Computed values

triclinic C28H20N6 (No. 2) | r²SCAN+rVV10 shifted to the HSE06 gap | long-wavelength refractive index: 1.82 | high-frequency dielectric constant ε∞: 3.30 | n(589 nm): 1.88 | birefringence in the long-wavelength limit: 0.483 | birefringence at 589 nm: 0.558 | lowest photon energy with direct absorption coefficient α_dir ≥ 1 μm⁻¹: 2.67 eV
Li2CeNiO4 (I-4m2) | r²SCAN+U | valence-band hole effective mass within the ab plane: 2.8 mₑ | hole effective mass along the c axis: 0.90 mₑ
trigonal Cl6MnPbSr (No. 163) | r²SCAN+U+rVV10 | spacing between the uppermost valence band and the next one of like spin: 0.23 eV
V6WRu5 (Cmmm) | r2SCAN | 3d-projected electron count per V site in the occupied bands: 3.8 | occupied V 3d band center relative to the Fermi level: -2.66 eV | 5d-projected electron count per W site in the occupied bands: 5.1 | occupied W 5d band center relative to the Fermi level: -2.85 eV | 4d-projected electron count per Ru site in the occupied bands: 7.3 | occupied Ru 4d band center relative to the Fermi level: -3.53 eV